DFT results

1. (100) TeSeO surface (P2_1/m), top layer Se, then O, from the bulk band edges: r2SCAN+rVV10 electron affinity 4.30 eV
2. (100) Fe4ZrSi2 surface (Pnnm), top layer Zr, then Fe: r²SCAN electron work function 3.38 eV